1. Al diffusion along the Σ17 (530)[001] symmetric tilt grain boundary in bcc Mo: RPBE (remark: the same calculation in r2SCAN missed its lab check; may depend on the cell's width) Al interstitial/interstitialcy migration energy, [3-50] direction 1.66 eV